Calculated properties

compound; symmetry; system; theory; result
In₃CuSb₂S₂; P4̄m2; -; r2SCAN; average DOS within approximately ±0.2 eV of the Fermi level 0.154 states/eV per atom
In3Al3P5As; Cm; on the lattice of In3Al3P5Sb; PBEsol; lowest ω_opt(Γ) (< 0 if imaginary) 57.42 1/cm